DFT results

monoclinic HfO2 (space group P2_1/c, monoclinic), substitutional Cd on the Hf site (CdHf), N↑ − N↓ equivalent to 2 μB at q = +2 and 1 μB at q = +1; r2SCAN meta-GGA (remark: the same atoms are lower as another defect; one charge would lose its carrier to a band; depends on the cell's size; the host also self-traps holes; such barriers missed their lab check, and real ones can be far lower); classical barrier to hole trapping by the defect in charge state +1, from configuration-coordinate curves: 0.22 eV; Marcus-theory energy barrier to hole capture, initial charge +1: 0.22 eV